Q: What does r2SCAN+rVV10 give for the etch step (*Ge)Ge(OH)3 + HF(g) → *GeH + GeF(OH)3(g) (HF breaking the last Ge-Ge back bond; once the site has reacted with 2 H2O) on H-covered Ge(111) with one adatom bound to each topmost Ge (1.25 nm² cell) (remark: may include the relief of strain in an etched pit)?
A: The new Ge-H bond length in the product is 1.53 Å.

Q: What does PBEsol ΔSCF on r2SCAN geometries give for a substitutional molybdenum impurity at the tungsten site paired with a sulfur vacancy in 2H-tungsten disulphide (2H polytype, at the measured lattice, charge 0, atom: S with 2 W at 2.36 Å and 1 Mo at 2.37 Å, 2.4 Å from the defect) (remark: such values missed their lab check, which had only other elements)?
A: The binding-energy shift of the S 2p photoemission peak from its position in the defect-free material is -0.13 eV.

Task: estimate the ωB97M-V//r2SCAN+rVV10 result for the etch reaction MnCl2(s) + 2 CF3COOH(g) → Mn(CF3COO)2(g) + 2 HCl(g) of bulk MnCl2 (space group R-3m) (remark: only r2SCAN+rVV10 has a lab check's verdict).
Answer: overall ΔE per removed atom 2.72 eV

Task: estimate the DD-PBE0 on HSE06 geometries result for a substitutional carbon impurity at the oxygen site in A-lanthanum(III) oxide (charge 0, spin 1, on the O site with 6 La at a mean 2.73 Å, about C2h symmetry, nucleus: O with 4 La at 2.36 to 2.43 Å, 4.6 Å from the atom with the most spin, mean of 4 alike).
Answer: isotropic hyperfine parameter a for ¹⁷O -0.45 MHz, A$_{dip}$(¹⁷O) (A∥ = A$_{iso}$ + 2A_dip) -0.24 MHz, C$_Q$(¹⁷O) -0.48 MHz and net unpaired spin inside the atomic Voronoi polyhedron 0.003 electrons

Q: What does r2SCAN give for Al on N's site in TaN (space group P-62m)?
A: The QTAIM atomic charge q(Al) is 1.41 e, the local magnetic moment on Al is 0 μ_B, the relaxation volume ΔV$_{rel}$ is 14.6 Å^3, the d$_{min}$(Al-Ta) is 2.29 Å and the d$_{min}$(Al-N) is 2.84 Å.

Q: What does binary-encounter-Bethe (BEB) theory on Hartree-Fock orbitals with an ωB97M-V threshold give for gaseous MnCp(CO)(N2) (name: carbonyl(cyclopentadienyl)(dinitrogen)manganese) (remark: not checked against measurements; a ground state's spin is unsure)?
A: The Maxwellian-averaged ionization rate coefficient at an electron temperature of 2 eV is 8.5e-16 m³/s, the Maxwellian-averaged ionization rate coefficient at an electron temperature of 3 eV is 4.7e-15 m³/s, the Maxwellian-averaged ionization rate coefficient at an electron temperature of 5 eV is 2.4e-14 m³/s and the Maxwellian-averaged ionization rate coefficient at an electron temperature of 10 eV is 1.2e-13 m³/s.

Task: estimate the HSE06 result for tin on a lattice site paired with chromium in an interstitial position in diamond cubic elemental silicon (space group Fd$\bar{3}$m, cubic) (charge +1, spin 5/2, about C2v symmetry, nucleus: Cr with 9 Si at 2.48 to 2.78 Å and 1 Sn at 2.84 Å, part of the defect and with the most spin) (remark: transition-metal guests' couplings missed their lab check; the orbital term is left out, and may be large).
Answer: ⁵³Cr hyperfine tensor eigenvalue with the smallest absolute value 17.4 MHz, intermediate-magnitude principal value of the ⁵³Cr hyperfine tensor 17.5 MHz, ⁵³Cr A-tensor principal component of largest magnitude 17.5 MHz and core contribution to the hyperfine constant A$_{iso}$(⁵³Cr) 42.7 MHz

Q: What does r2SCAN+rVV10 give for an N atom (bonded to 2 C and W, and to Al of the surface) of intact adsorbed W(NtBu)2(NMe2)2 on amorphous Al$_2$O$_3$ bearing 7.2 OH groups per square nanometer (coverage 0.45 per nm²) (remark: one small patch, and a learned potential made the glass; the surface is metastable, as it has a lower form; at best metastable, as a reacted form is lower)?
A: The min. N-C bond distance is 1.47 Å, the largest bond length d(N–C) is 1.48 Å, the nitrogen–tungsten bond length is 2.22 Å, the adsorbate–surface N–Al bond length is 1.98 Å and the height above the topmost non-hydrogen atom of the adsorbate-free surface is 0.1 Å.

Q: What does r2SCAN give for interstitial Zn in zinc-blende AlAs (space group F-43m) (in the lowest form on its migration path) (remark: not checked against measurements)?
A: The principal value of the isotropic elastic dipole tensor, P, for q = +2 and E$_F$ = E$_{VBM}$ (positive = expansive) is 6.0 eV.

Task: estimate the PBEsol result for an individual Pt atom on the (111) surface of Rh (unreacted with the surface) (remark: the same calculation in r2SCAN+rVV10 missed its lab check; the program warned about an electronic state).
Answer: energy required to remove the adatom from the surface to vacuum as a free atom 5.23 eV

Q: What does PBEsol give for the band of the torsion of OH bonded to Si (mixed with the bend of OH bonded to Hf; the higher in wavenumber of 2 such; one mode per cell) at the reacting site before the step O-Hf(C5H5)(OH)2* + H2O → O-Hf(OH)3* + CpH (earlier: HfCp(NMe2)3 binds at O-H and loses NMe2 as HNMe2, then H2O replaces the grafted group's NMe2 with OH, releasing HNMe2 (twice)) on alpha-cristobalite SiO$_2$ (101) surface carrying 4.9 × 10¹⁴ single silanols/cm² (1.6 nm² cell) (remark: such values missed their lab check in r2SCAN+rVV10)?
A: The wave number (harmonic) is 922 cm^-1.

Q: What does CCSD(T)//ωB97X-D3(BJ) give for isopropyl anion formation by dissociative electron capture on gas-phase Zr(iPr)Cl$_3$, with neutral ZrCl$_3$ (remark: not checked against measurements)?
A: The E$_{th}$ (thermochemical, 0 K) is 2.98 eV.

Task: estimate the r2SCAN result for a Si dangling bond (backed by two Si and one O) with added O near the interface of HfO2 on Si(001) (0.6 Å into the Si from interface 2, the lower (001) face of Si against HfO2) (remark: one site in one model; the site was built around H, so may be tight; a lower structure may be missing; the passivant also bonds to other atoms; not checked against measurements).
Answer: passivation reaction energy referenced to molecular O$_2$ (E$_F$ at Si mid-gap, negative = exothermic) -4.52 eV and defect passivation reaction energy from H$_2$O evolving H$_2$, exothermic negative, E$_F$ at midgap of Si -2.04 eV

Task: estimate the HISS result for Ti on Hf's site next to interstitial Li in monoclinic HfO2 (space group P21/c) (net spin 1 μB at charge +2 and 0 μB at charge +1) (remark: the same atoms are lower as another defect; such values missed their lab check).
Answer: photoluminescence linewidth at 0 K for recombination of a conduction-band electron with the defect in charge state +2 0.57 eV

Task: estimate the LDA + Kubo-Greenwood on PBEsol geometries result for Ta$_{48}$Al$_{12}$N$_{40}$ with an amorphous structure (melt-quenched, atoms at rest) (remark: the same calculation in r2SCAN missed its lab check on glasses; a learned potential made the glass).
Answer: residual resistivity 262 μΩ cm

Task: estimate the r2SCAN on r2SCAN+rVV10 geometries result for intact adsorbed Sn(OMe)4 on adsorbate-free Cu(111) (coverage 1.14 per nm²) (remark: partly dissociated, with a bond stretched by over 18%).
Answer: work function after adsorption 4.22 eV

Task: estimate the r2SCAN result for migration of the tin interstitial in niobium subnitride (Nb$_2$N) (space group P$\bar{3}$1m, trigonal) (remark: not checked against measurements; a lower, disordered structure isn't counted).
Answer: migration barrier within the (001) plane 0.96 eV, activation energy for migration in three dimensions 2.06 eV, dissolution energy of Sn at the rate-limiting saddle point (reference: bulk tin) 9.19 eV, E$_{int}$ − E$_{min}$, with E$_{int}$ for the true interstitial and E$_{min}$ for the lowest-energy form, on a host site 0.32 eV and E$_m$ for the direct interstitial mechanism, solute never residing on a host site 0.64 eV

Task: estimate the PBEsol result for the band of the symmetric C-H stretch of CH3 bonded to Ga (one mode per cell) at the reacting site before the step AlMe2* → AlMe* + Me* (earlier: AlMe3 monomer dissociates at its bond to Me) on bare surface of amorphous InGaZnO$_4$ (1.2 nm² cell) (remark: not checked against measurements; one small patch, and a learned potential made the glass; rough, from few k-points).
Answer: total in-plane IR intensity per cell (both components added) 2.5 km/mol

Q: What does r2SCAN+rVV10 give for the etch step CF3I(g) → CF3 (on 1 O) + I (on 3 In) (CF3I breaking its C-I bond) on bare bixbyite In2O3(111) (1.78 nm² cell)?
A: The change Δp in the outward component of the cell's electric dipole moment from the starting surface to the final state with products adsorbed is -0.27 e Å.

Q: What does rev-vdW-DF2 give for substitutional As on the Ti site 4.2 Å below the Si-terminated C49-TiSi$_2$(021) surface (axes a < c < b) (remark: this method missed its lab check on pure metals; the real surface would probably be partly covered by its own adatoms; reference state: metastable, as a structure with a displaced host atom lies lower)?
A: The segregation energy relative to the equivalent site 4.5 Å below the surface (negative if this site is favored) is 0.22 eV.

Q: What does optB86b-vdW on r2SCAN geometries give for germanium diffusion via vacancies in RuTi (space group Pm$\bar{3}$m, cubic) (on Ru's site, paired with a vacancy of Ru, rich limits set by the pure elements or spontaneous vacancies, ignoring other compounds) (remark: the same calculation in r2SCAN missed its lab check; an upper bound; diffusion in real samples may be far faster)?
A: The activation energy for diffusion including vacancy formation in the ruthenium-rich limit is 6.54 eV and the activation energy for diffusion including vacancy formation in the titanium-rich limit is 5.01 eV.

Q: What does r2SCAN+rVV10 give for carbon (C) (space group P6$_3$/mmc, hexagonal) (graphitic structure, in shear on (10-10) along [-12-10], other stresses relaxed) (remark: past the first instability in r2SCAN+rVV10)?
A: The strain along the plane normal under 1.4% shear is 0.0 %, the strain along the plane normal under 3.5% shear is 0.1 %, the strain along the plane normal under 7% shear is 0.3 %, the strain along the plane normal under 10.5% shear is 0.6 %, the strain along the plane normal under 14% shear is 1.0 % and the strain along the plane normal under 17.5% shear is 1.7 %.

Q: What does CCSD(T)//ωB97X-D3(BJ) give for the gas-phase dissociative electron attachment e⁻ + SbH2(OtBu) → SbH2⁻ + OtBu (remark: not checked against measurements)?
A: The E$_{th}$ (thermochemical, 0 K) is 1.49 eV.

Q: What does r2SCAN give for C on Si's site near the interface of nitrided SiO2 on the polar faces of 4H-SiC (3.2 Å into the 4H-SiC from interface 1, the Si face, (0001), of 4H-SiC against nitrided SiO2, at a site bonded to 4 C) (remark: one site in one model; the same calculation in HSE06 missed its lab check)?
A: The E(+1/0) − E$_V$ in terms of the 4H-SiC valence band edge is 0.33 eV and the E(0/-1) − E$_V$ in terms of the 4H-SiC valence band edge is 2.13 eV.

Task: estimate the binary-encounter-Bethe (BEB) theory on G0W0 levels//ωB97X-D3(BJ) result for gaseous YH3 (name: yttrium trihydride) (remark: not checked against measurements).
Answer: Maxwellian-averaged ionization rate coefficient at an electron temperature of 2 eV 5.2e-16 m³/s, Maxwellian-averaged ionization rate coefficient at an electron temperature of 3 eV 3.5e-15 m³/s, Maxwellian-averaged ionization rate coefficient at an electron temperature of 5 eV 1.8e-14 m³/s and Maxwellian-averaged ionization rate coefficient at an electron temperature of 10 eV 7.1e-14 m³/s

Q: What does r2SCAN+rVV10 give for an unsupported 8-cation-layer (101) slab cleaved from ferroelectric o-ZrO$_2$ (Pca21) (polar axis c, with 1 × (F⁻ added on the positive face and H⁺ added on the negative face) per 37 Å² cell) (remark: not checked against measurements; the bare film is only metastable; sensitive to the arrangement of H)?
A: The shift in bulk-based ionization potential from the bare-slab value (averaged over both surfaces) is -0.26 eV.

Q: What does r2SCAN+rVV10//rev-vdW-DF2 give for the reaction Si2H6* → SiH3SiH2* + H* on Si-terminated NbSi2(10-12) precovered with 16.3 F per nm² (1.53 nm² cell) (remark: the same calculation in rev-vdW-DF2 missed its lab check on clean surfaces' barriers; the surface itself rearranges; it may split as it lands; the layer has a lower arrangement that the search missed; the layer rearranges into a higher form than its reference, and a lower one may exist; may include a further rebuilding of the surface)?
A: The intrinsic activation energy of the surface step, from the adsorbed reactant is 1.69 eV.

Q: What does HSE06 on r2SCAN geometries give for an O atom (bonded to 1 In and 2 Ga; 3.42 Å from the defect) at an O vacancy (charge 0; the missing O was bonded to 1 In and 2 Ga; nearest metals In at 1.6 Å, Ga at 1.7 Å, Ga at 2.4 Å, Ga at 3.2 Å and Ga at 3.7 Å) in amorphous indium gallium oxide with an atomic In:Ga ratio of 1:2 (remark: such values missed their lab check; a learned potential made the glass)?
A: The ¹⁷O QCC (C_Q) is 4.88 MHz.

Task: estimate the HISS result for a Si vacancy with added 2 H near the interface of pseudomorphic Si0.75Ge0.25 on Si(001) (3.4 Å into the Si0.75Ge0.25 from interface 1) (remark: one site in one model; a nearby site is lower; a lower state of another sort isn't counted; not checked against measurements).
Answer: total detachment energy of 2 H to free atoms at unchanged charge state 0 6.41 eV, total detachment energy of 2 H to free atoms at unchanged charge state -1 6.31 eV and binding energy relative to 2 free H atoms (positive if bound), Fermi level at mid-gap of Si$_{0.75}$Ge$_{0.25}$ 6.41 eV

Task: estimate the ωB97M-V with measured sublimation enthalpies and rev-vdW-DF2's formation energy of the solid result for the reaction 5 Ni(tmeda)Cl2(g) + 13/2 [Al(N(CH3)2)3]2(g) → Ni5Al3(s) + 10 Al(N(CH3)2)2Cl(g) + 5 tmeda(g) + 19 CH3NCH2(g) + 19/2 H2(g) (tmeda: tetramethylethylenediamine) (remark: this method missed its lab check).
Answer: change in enthalpy on reaction, ΔH, at 298 K 30.17 eV

Q: What does PBEsol on HSE06 geometries give for a substitutional gallium impurity at the tin site paired with a substitutional gallium impurity at the tin site in cassiterite (stannic oxide) (charge -1, spin 1/2, about Cs symmetry, nucleus: Ga with 6 O at 1.92 to 2.17 Å, part of the defect, 2.17 Å from the atom with the most spin)?
A: The C$_Q$(⁶⁹Ga) is -8.36 MHz and the net unpaired spin inside the atomic Voronoi polyhedron is -0.006 electrons.

Q: What does r2SCAN give for a Zn atom (bonded to 4 O; 3.57 Å from the defect) at an O vacancy holding two H (charge +2; as one H on metal and a hydroxyl; the missing O was bonded to 3 Ga; nearest metals Ga at 1.8 Å, Ga at 2.0 Å, Ga at 2.2 Å, Ga at 3.1 Å and Zn at 3.6 Å) in amorphous Ga-Zn oxide (Ga:Zn = 5:1) (remark: not checked against measurements; a learned potential made the glass; without the cell's charged background, about 0.2 eV higher per unit of positive charge; with the core hole its sign may differ)?
A: The initial-state contribution to the Zn 1s binding energy shift from the average over Zn atoms in the defect-free film is 0.36 eV and the initial-state contribution to the Zn 1s binding energy shift, referenced to the same atom with no defect present is -0.04 eV.